Calculated properties

compound	system	theory	remark	isotropic As-75 hyperfine coupling of the atom with the most spin (charge state +1) [MHz]
oxygen vacancy near the interface between Al2O3 and As-terminated In0.5Ga0.5As(001)	1.8 Å deep in a-Al2O3 from interface 1 (top As-terminated (001) surface of In0.5Ga0.5As), 4-fold Al-coordinated site	HSE06	one site in one model; the carrier is trapped on other atoms nearby; this method missed its lab check	139.9